Computed values

Q: What does r²SCAN+D3(BJ)-ATM give for stannite copper cadmium tin selenide?
A: The formation energy is -0.44 eV/atom.

Q: What does PBEsol give for BaTaNbF₆ in P312, #149?
A: The formation energy is -2.73 eV/atom.

Q: What does r²SCAN+D3(BJ) give for Zr₃S₅Se in Cm, #8?
A: The formation energy is -1.83 eV/atom.

Task: estimate the rVV10 result for BSH in P2₁/m, #11.
Answer: formation energy -0.30 eV/atom

Q: What does LDA give for AuSbO4 in C2/c?
A: The formation energy is -0.95 eV/atom.

Q: What does PET-OMAD-S (machine-learned potential) give for In₂Al₂As₃Sb in Amm2, #38?
A: The formation energy is -0.23 eV/atom.

Q: What does PBEsol+D3 give for β-germanium(IV) nitride in P6₃/m, #176 (remark: doubtful: it includes the strain energy of another functional's geometry)?
A: The formation energy is -0.19 eV/atom.
Measurements on Ge3N4 (phase not stated) find a formation enthalpy of -68.2 kJ/mol, or -0.101 eV/atom (298 K).

Task: estimate the PET-OMAD-S+D3(BJ) (machine-learned potential) result for ZnSnN2 in R-3m.
Answer: formation energy 0.03 eV/atom

Task: estimate the r²SCAN+rVV10 result for ordered Sb₂Se₀.₅S₀.₅ in P1̄, #2.
Answer: formation energy -0.05 eV/atom

Q: What does LDA give for SnGe₄Si in P3m1, #156 (remark: doubtful: it includes the strain energy of another functional's geometry)?
A: The formation energy is 0.06 eV/atom.

Q: What does r²SCAN+D3(BJ) give for BaSrMg4 in F-43m (remark: doubtful: it includes the strain energy of another functional's geometry)?
A: The formation energy is -0.09 eV/atom.

Task: estimate the SevenNet-0 (machine-learned potential) result for MgLaZnIn₂ in I4mm, #107.
Answer: formation energy -0.33 eV/atom

Q: What does LDA give for TiPtCu₂ in I4/mmm, #139?
A: The formation energy is -0.44 eV/atom.

Q: What does PBEsol give for MoNbO₄ in P4̄2₁m, #113?
A: The formation energy is -2.30 eV/atom.

Task: estimate the LDA result for IrPt in Pm3̄m, #221.
Answer: formation energy 0.43 eV/atom

Task: estimate the PBEsol result for In₂Ga₂SbAs₃ in R3m, #160.
Answer: formation energy -0.19 eV/atom

Task: estimate the r²SCAN result for TaVN₂ in Pmn2₁, #31.
Answer: formation energy -0.90 eV/atom

Task: estimate the PBEsol result for NbW in Cmmm, #65.
Answer: formation energy -0.05 eV/atom

Q: What does r²SCAN+rVV10 give for NbIr₂Al in Fm3̄m, #225?
A: The formation energy is -0.59 eV/atom.

Task: estimate the PBEsol result for ordered CdSe₀.₄Te₀.₆ in R3m, #160.
Answer: formation energy -0.43 eV/atom

Task: estimate the r²SCAN+SOC result for BaCu₄P₂ in Cmmm, #65.
Answer: formation energy -0.49 eV/atom

Task: estimate the r²SCAN+rVV10 result for Fe2AlSi2 in P-3m1.
Answer: formation energy -0.12 eV/atom

Task: estimate the r²SCAN+D3(BJ) result for ordered MoTe₀.₅Se₁.₅ in C2/m, #12.
Answer: formation energy -0.62 eV/atom

Q: What does RPA@r²SCAN give for Al₃Sn in Pm3̄m, #221?
A: The formation energy is 0.15 eV/atom.